{"compound": "Y2NiZnC", "space_group": "#123", "method": "HSE", "remark": "without LO-TO splitting", "top zone-centre optical mode [cm⁻¹]": 706}
{"compound": "Li3Ga", "space_group": "#225", "system": "pressure: 3 GPa", "method": "BEEF-vdW", "min. optical phonon freq. at Γ (imag. as negative) [cm⁻¹]": 248.2}
{"compound": "YNiAuZn", "space_group": "R3m", "system": "+0.75% biaxial strain in the (0001) plane", "method": "MS-PBEl", "DOS near EF (about ±0.2 eV) [states/eV per atom]": 0.563, "avg. Fermi velocity vF [10⁵ m/s]": 5.468, "elastic strain energy [meV atom⁻¹]": 1.175, "mean biaxial stress (tension positive) [GPa]": 1.403}
{"compound": "MgLu3O", "space_group": "#221", "method": "HSE", "theoretical bandgap energy [eV]": 0.00}